First-principles data

According to r2SCAN+SOC, the neutral point defect W_Ru in hexagonal W₂Ru₃Ir₃ (P6̄m2, no. 187) (24 atoms per supercell, pure elements as reference) (remark: doubtful: it includes the strain energy of another functional's geometry) has an E_form of 0.88 eV.